Formula; Case; Method; WF [eV]
YBa2S3; (10-10)-oriented film, slab thickness of about 14 Å, indexed in the ordered cell, Ba atoms nearest the surface replaced with Pb; DFT (r2SCAN); 3.74